Simulation summary

InGaZnO4 in the amorphous state, Zn atom (bonded to 4 O; 3.44 Å from the defect) at interstitial H (charge -1; as a hydroxyl; nearest metals Ga at 2.2 Å, Zn at 2.4 Å, Ga at 2.4 Å, In at 2.9 Å and Ga at 3.0 Å) by HSE06 on r2SCAN geometries (remark: such values missed their lab check; a learned potential made the glass; metals trap two of the electrons, and in HSE06 such forms are almost never as stable as charge +1; includes a lasting rearrangement of the glass) -> QCC C_Q for Zn-67 -19.7 MHz